DFT results

- single In adatom at a close-packed step of Al(100): RPBE energy at the lower step edge relative to the terrace -0.126 eV
- a single Zr adatom at a close-packed step of Rh(100): r2SCAN+rVV10 (remark: the program warned about an electronic state; the slab's magnetism may be an artefact) energy at the lower step edge relative to the terrace -0.510 eV
- single copper adatom at an A-type step, with its square microfacet, on Pd(111): r2SCAN+rVV10 (remark: the slab's magnetism may be an artefact) energy at the lower step edge relative to the terrace -0.793 eV
- single silver adatom at an A-type step, with its square microfacet, on Cu(111): DFT-PBEsol energy at the lower step edge relative to the terrace -0.514 eV
- single palladium adatom at an A-type step, with its square microfacet, on Ti(0001): RPBE energy at the lower step edge relative to the terrace -0.372 eV
- single tungsten adatom at an A-type step, with its square microfacet, on Zr(0001): DFT-PBEsol (remark: the adatom is metastable, as it's lower once it enters or rearranges the surface) energy at the lower step edge relative to the terrace -1.285 eV
- individual Zn adatom at the Ir(111) B-step with triangular microfacets: DFT-PBEsol energy at the lower step edge relative to the terrace -0.762 eV
- individual Ni adatom at the Mg(0001) B-step with triangular microfacets: r2SCAN+rVV10 (remark: the adatom is metastable, as it's lower once it enters or rearranges the surface) energy at the lower step edge relative to the terrace -0.966 eV
- single Ta adatom at a close-packed step of V(110): DFT-PBEsol (remark: the adatom is metastable, as it's lower once it enters or rearranges the surface) energy at the lower step edge relative to the terrace -1.293 eV
- a single Ru adatom at a close-packed step of Nb(110): RPBE (remark: the adatom is metastable, as it's lower once it enters or rearranges the surface; the slab's magnetism may be an artefact) energy at the lower step edge relative to the terrace -0.622 eV
- single Zn adatom at a close-packed step of Ni(100): r2SCAN+rVV10 energy at the lower step edge relative to the terrace -0.318 eV
- single Ru adatom at a close-packed step of Pt(100): r2SCAN+rVV10 energy at the lower step edge relative to the terrace -0.205 eV
- individual Zr adatom at the Ru(0001) B-step with triangular microfacets: RPBE energy at the lower step edge relative to the terrace -0.589 eV
- a single Hf adatom at a close-packed step of Ta(110): r2SCAN+rVV10 (remark: the program warned about an electronic state; the slab's magnetism may be an artefact) energy at the lower step edge relative to the terrace -1.254 eV
- individual Bi adatom at the Ag(111) B-step with triangular microfacets: r2SCAN+rVV10 energy at the lower step edge relative to the terrace -0.613 eV
- single platinum adatom at an A-type step, with its square microfacet, on Os(0001): DFT-PBEsol energy at the lower step edge relative to the terrace -1.423 eV
- single antimony adatom at an A-type step, with its square microfacet, on Au(111): DFT-PBEsol energy at the lower step edge relative to the terrace -0.845 eV